Computed values

At the ωB97X-D3(BJ) level, gaseous BH3(NH3)⁺ (doublet, cation of: amminetrihydridoboron) shows a largest H-B-N angle of 119 degrees.